Calculated properties

At the HSE06 on r²SCAN geometries level, an O atom (bonded to 3 In and 1 Zn at 1.89 to 2.29 Å) in non-crystalline InGaZnO4 formed by cooling at 3 kelvin per picosecond (undefected host, quenched structure no. 7) (remark: such values missed their lab check; a learned potential made the glass) shows a NQCC C_Q for ¹⁷O of 1.27 MHz.